Calculated properties

r²SCAN+rVV10 run on t-HfO2 (101) slab in vacuum (P42/nmc, 6 cation layers), bare slab with 1 Ca replacing surface-layer Hf and 1 oxygen vacancy per 45 Å² in-plane cell, indices in the 3.6 × 3.6 × 5.2 Å basis (remark: this method missed its lab check; includes the doped film's leaving its phase; the doped film is only metastable with the dopants in the middle) finished: segregation energy from the film's middle (negative if favorable) = -2.436 eV per Ca